Calculated properties

rutile-phase TiO$_2$, (110) film at 0% biaxial strain, space group I212121, the ideal rutile cell's axes a ≤ b by PBEsol (remark: the same calculation in r2SCAN+rVV10 missed its lab check; its symmetry isn't settled; r2SCAN+rVV10 missed a lab check of how strain shifts anatase's soft mode; undoped rutile TiO2 comes out much too soft) -> soft-mode frequency along a 104 cm-1, soft-mode frequency along b 104 cm-1, soft-mode frequency along c 73 cm-1, soft-mode share of the ionic permittivity along a 0.49, soft-mode share of the ionic permittivity along b 0.49, soft-mode share of the ionic permittivity along c 0.97